DFT results

## RbNF6 in R-3
r2SCAN meta-GGA results
mean on site force constant (Rb): 32 N/m
mean on site force constant (N): 315 N/m
mean on site force constant (F): 151 N/m

## ZnMnTe2 in P-4m2
r2SCAN+rVV10 results
mean on site force constant (Zn): 82 N/m
mean on site force constant (Mn): 97 N/m
mean on site force constant (Te): 114 N/m

## C4H6MnN6O3 in P2_1/c
r2SCAN+rVV10 results
mean on site force constant (Mn): 126 N/m
mean on site force constant (C): 938 N/m
mean on site force constant (O): 562 N/m
mean on site force constant (N): 620 N/m
mean on site force constant (H): 267 N/m

## Gd3FeO6 in Cmc2_1
r2SCAN+U results
mean on site force constant (Gd): 223 N/m
mean on site force constant (Fe): 335 N/m
mean on site force constant (O): 169 N/m

## xenotime holmium orthophosphate
r2SCAN meta-GGA results
mean on site force constant (Ho): 266 N/m
mean on site force constant (P): 1015 N/m
mean on site force constant (O): 347 N/m

## Ag2Te2S in C2/m
r2SCAN+rVV10 results
mean on site force constant (Ag): 55 N/m
mean on site force constant (Te): 91 N/m
mean on site force constant (S): 101 N/m

## SrTi(PO4)2 in C2/c
r2SCAN meta-GGA results
mean on site force constant (Sr): 85 N/m
mean on site force constant (Ti): 392 N/m
mean on site force constant (P): 993 N/m
mean on site force constant (O): 343 N/m

## Fr3V2Br9 in P6_3/mmc
r2SCAN+U+rVV10 results
mean on site force constant (Fr): 27 N/m
mean on site force constant (V): 159 N/m
mean on site force constant (Br): 62 N/m

## SrAl2Se2S2 in Cccm
r2SCAN+rVV10 results
mean on site force constant (Sr): 60 N/m
mean on site force constant (Al): 196 N/m
mean on site force constant (Se): 132 N/m
mean on site force constant (S): 140 N/m

## Rb5LiNiSi2O8 in C2/c
r2SCAN+U results
mean on site force constant (Rb): 42 N/m
mean on site force constant (Li): 96 N/m
mean on site force constant (Ni): 337 N/m
mean on site force constant (Si): 729 N/m
mean on site force constant (O): 254 N/m

## SrGa2S4 in I422
r2SCAN meta-GGA results
mean on site force constant (Sr): 53 N/m
mean on site force constant (Ga): 194 N/m
mean on site force constant (S): 134 N/m

## KGdS2 in R-3m
r2SCAN+rVV10 results
mean on site force constant (K): 41 N/m
mean on site force constant (Gd): 136 N/m
mean on site force constant (S): 93 N/m

## Mo3Se4 in R-3
r2SCAN meta-GGA results
mean on site force constant (Mo): 227 N/m
mean on site force constant (Se): 131 N/m

## Ca2PtRhO6 in C2/m
r2SCAN meta-GGA results
mean on site force constant (Ca): 131 N/m
mean on site force constant (Pt): 632 N/m
mean on site force constant (Rh): 499 N/m
mean on site force constant (O): 212 N/m

## Ca5Sn2P6 in Pbam
r2SCAN meta-GGA results
mean on site force constant (Ca): 69 N/m
mean on site force constant (Sn): 180 N/m
mean on site force constant (P): 107 N/m

## SrZn5 in P6/mmm
r2SCAN meta-GGA results
mean on site force constant (Sr): 84 N/m
mean on site force constant (Zn): 64 N/m